crystal	symmetry	functional	reflectance trough wavelength [nm]	reflectance at the local minimum of the reflection spectrum [%]
Sr2FeAlO6	P4/mmm, no. 123	r2SCAN+U	740	17